## LiGaSiTe$_4$ [I$\bar{4}$, #82]
r2SCAN results
magnetic moment: 0.00 μB/atom